{"formula": "near-interfacial V_O in an amorphous Al2O3/InGaZn4O7 bilayer, both layers amorphous", "case": "d_int = 0.2 Å (in a-Al2O3, from interface #1)", "xc": "TASK", "remark": "one site in one model; shallow levels aren't counted; a nearby site is lower; a lower state of another sort isn't counted; a lower structure may be missing", "preferred charge state for a Fermi level at the valence band top of amorphous InGaZn4O7 [e]": 2, "defect charge state with the Fermi level at the conduction band edge of amorphous InGaZn4O7 [e]": 0.00}
{"formula": "O interstitial near the amorphous HfO2/amorphous InGaZn4O7 interface", "case": "3.1 Å into the amorphous InGaZn4O7 from interface 1, bonded to 1 Ga + 1 In + 2 Zn at charge 0, bonded to 1 Ga + 1 In + 2 Zn at charge -2", "xc": "TASK", "remark": "one site in one model; shallow levels aren't counted; includes a wider rearrangement of the stack", "preferred charge state for a Fermi level at the valence band top of amorphous InGaZn4O7 [e]": 0.00, "defect charge state with the Fermi level at the conduction band edge of amorphous InGaZn4O7 [e]": -2}